{"formula": "NO adsorbed on Ru(0001) precovered with trimethylenemethane at 2.9 per nm²", "case": "1.02 nm² cell, tmm: trimethylenemethane", "xc": "rev-vdW-DF2", "remark": "this method missed its lab check on clean surfaces", "adsorption energy (negative values indicate binding) [eV]": -2.84, "adsorption energy difference from the bare surface (positive if weaker) [eV]": 0.02}